First-principles data

Al2GaMgSr [Imm2, #44]
functional: DFT (r2SCAN)
elastic shear modulus: 44.4 GPa
Young's modulus of elasticity: 104 GPa
Poisson's ratio (μ): 0.17
ρ: 3.43 g cm⁻³
bulk modulus B: 52.9 GPa
Ranganathan–Ostoja-Starzewski anisotropy index: 0.11

BaSr2RuO6 [P21/c]
functional: DFT (r2SCAN)
principal component of the electric field gradient at the barium site: -14.6 ×10²¹ V/m²
EFG asymmetry parameter η at the Ba site: 0.40
magnitude of e²qQ/h at the Ba site: 83.4 MHz
highest NQR transition frequency for Ba: 42.8 MHz
principal component of the electric field gradient at the strontium site: -6.00 ×10²¹ V/m²
EFG asymmetry parameter η at the Sr site: 0.90

ScBr2Cl [C2/m, #12]
functional: r2SCAN+rVV10 shifted to the HSE06 gap
direct-transition absorption onset at α = 1 × 10⁴ cm⁻¹: 4.34 eV
theoretical absorption onset energy minus bandgap: 0.21 eV
direct-transition absorption onset at α = 10 × 10⁴ cm⁻¹: 4.57 eV
linear absorption coefficient (direct transitions, 589 nm): 0.00 per μm
limiting efficiency of a 0.5-micrometre-thick solar cell based on the direct absorption spectrum: 0.0 %

CrMgO3 [Pnma, #62]
functional: r2SCAN+U
N_v at 300 K: 7.1e+20 per cm³
splitting between the top valence band and the next same-spin band: 0.00 eV
depth of the opposite-spin valence-band top below the VBM: 0.95 eV

Ga9Ir3Eu2 [Cmcm, #63]
functional: DFT (r2SCAN)
mean Bader charge on europium atoms: 1.28 e
mean Bader charge on iridium atoms: -1.44 e
mean Bader charge on gallium atoms: 0.19 e

NaCsTeCl6 [P312, #149]
functional: r2SCAN shifted to the HSE06 gap with spin–orbit coupling
direct-transition absorption onset at α = 1 × 10⁴ cm⁻¹: 3.63 eV
theoretical absorption onset energy minus bandgap: 0.07 eV
direct-transition absorption onset at α = 10 × 10⁴ cm⁻¹: 3.63 eV
linear absorption coefficient (direct transitions, 589 nm): 0.00 per μm
limiting efficiency of a 0.5-micrometre-thick solar cell based on the direct absorption spectrum: 0.8 %

CrTi5(PO4)6 [P1]
functional: r2SCAN+U
nearest-neighbour bond length d(P–O): 1.50 Å
nearest-neighbour bond length d(Cr–O): 1.92 Å
nearest-neighbour bond length d(Ti–O): 1.92 Å

Cd2Sr2NaSb3 [Pnma, #62]
functional: r2SCAN+rVV10
conduction-band effective mass: 0.28 m_e

Sr3Ge2As4 [C2/c, #15]
functional: r2SCAN+rVV10
enthalpy of formation: -0.96 eV per atom

La2PdGe [Amm2]
functional: DFT (r2SCAN)
nearest-neighbour bond length d(Pd–Ge): 2.84 Å
nearest-neighbour bond length d(La–Pd): 3.13 Å
nearest-neighbour bond length d(La–Ge): 3.14 Å

dehydrated K-natrolite (Al2K2Si3O10)
functional: DFT (r2SCAN)
cell volume per atom: 14.7 Å3/atom

Sn2Pd3Ca2 [R3m, #160]
functional: DFT (r2SCAN)
cell volume per atom: 21.4 Å3/atom